Computed values

r2SCAN on HSE06 geometries gives a complex of silicon at the hafnium position and scandium at the hafnium position (SiHf–ScHf) in ferroelectric orthorhombic HfO2 (charge 0, spin 1/2, about C1 symmetry, nucleus: Si with 6 O at 1.77 to 1.87 Å, part of the defect, 1.77 Å from the atom with the most spin) (remark: a lower, rearranged state exists; the electron may be partly the host's own) a net unpaired spin inside the atomic Voronoi polyhedron of -0.013 electrons.